Simulation summary

Task: estimate the r²SCAN result for ordered Cr<sub>2</sub>S<sub>1.5</sub>Se<sub>1.5</sub> [R3].
Answer: cell volume per atom 18.6 Å³ per atom

Q: What does MACE-MPA-0 (machine-learned potential) give for Li4MgGeO4 [C2/m]?
A: The ΔH<sub>f</sub> is -1.67 eV atom⁻¹.

Task: estimate the PBEsol result for a two-dimensional structure of phosphorus trioxide.
Answer: average nearest-neighbor distance 1.632 angstrom, thickness t measured between outermost atomic centres 1.992 angstrom, lattice parameter a 4.393 angstrom, b lattice parameter 7.553 angstrom and average distance from the P site to its 3 nearest neighbors 1.651 angstrom

Task: estimate the LDA (VWN) result for Ga<sub>2</sub>Pd<sub>2</sub>Sm [I4/mmm] (+1% (110) biaxial strain).
Answer: density of states within about 0.2 eV of the Fermi energy 2.365 states/eV per atom, spin polarisation in the vicinity of the Fermi level 79.11 % and largest on-site spin moment 5.600 μ_B

Task: estimate the LDA result for Pd<sub>2</sub>Co<sub>3</sub>Fe<sub>5</sub> [P4/mmm].
Answer: net magnetization 1.87 Bohr magnetons per atom

Q: What does rSCAN give for Ga₂TaScAs₂ [F222, No. 22]?
A: The calculated bandgap is 0.00 eV.

Q: What does PET-OMat-S (machine-learned potential) give for Fe7Co [Cmmm]?
A: The bulk elastic modulus is 136 GPa.

Q: What does r²SCAN give for ordered Ge<sub>0.25</sub>Si<sub>0.75</sub> [R-3m]?
A: The calculated bandgap is 0.61 eV.

Q: What does SCAN give for PtZrS<sub>4</sub> [C2/m]?
A: The calculated min. direct gap is 1.017 eV.

Q: What does HSE06@PBE give for ordered Sn<sub>0.125</sub>Ge<sub>0.125</sub>Si<sub>0.75</sub>O<sub>2</sub> [C2] ((010)-plane biaxial strain: +2%, cell clamped out of plane)?
A: The calculated min. direct gap is 5.831 eV.

Q: What does WC give for ordered BaZr<sub>0.5</sub>Ti<sub>0.5</sub>O<sub>3</sub> [Pmm2]?
A: The calculated min. direct gap is 2.683 eV.

Task: estimate the PBE+D3 result for cubic perovskite cesium cadmium fluoride [Pm-3m] (+1.2% strain applied along the [001] axis).
Answer: cell volume per atom 18.8 Å³ per atom

Task: estimate the PBE result for SnZrHf<sub>2</sub>O<sub>8</sub> [R3m].
Answer: calculated min. direct gap 2.986 eV

Q: What does MACE-MPA-0 (machine-learned potential) give for PtSTe [Cm] (remark: doubtful: it includes the strain energy of another functional's geometry)?
A: The ΔE relative to the P21/m configuration is 16.25 meV atom⁻¹.

Task: estimate the SCAN result for AlGaNAs [P3m1] (in the GaAlNP lattice).
Answer: density of states within about 0.2 eV of the Fermi energy 0.080 states/eV per atom

Task: estimate the PBE+D3(BJ) result for TaMoS<sub>2</sub>Se<sub>2</sub> [P-6m2] (in the MoReS<sub>2</sub>Se<sub>2</sub> lattice).
Answer: average nearest-neighbor distance 2.480 angstrom and average distance from the Ta site to its 6 nearest neighbors 2.561 angstrom